First-principles data

1. monoclinic Na$_2$CeYS$_4$ (P2/m): r²SCAN magnetisation μ$_{0M}$ 0.061 T
2. Ti5TaRu4 (P4/mmm): r²SCAN G-modulus 104 GPa, Young's modulus 268 GPa, negative ratio of transverse to axial strain 0.29, mass per unit volume 9.13 g/cm³, bulk modulus of elasticity 209 GPa, Ranganathan–Ostoja-Starzewski anisotropy index 0.23
3. Y3In5 (Cmcm): r²SCAN bare plasma frequency ω$_{pl}$ 3.13 eV, root-mean-square Fermi velocity 4.59 ×10⁵ m/s, bulk resistivity × electron mean free path 24.8 ×10⁻¹⁶ Ω m², minimum unscreened plasma frequency 2.69 eV, largest principal plasma frequency 3.39 eV, ρλ product along the best axis 21.7 ×10⁻¹⁶ Ω m²
4. hexagonal Nb$_2$SiC (P6$_3$/mmc): r²SCAN K$_0$ 217 GPa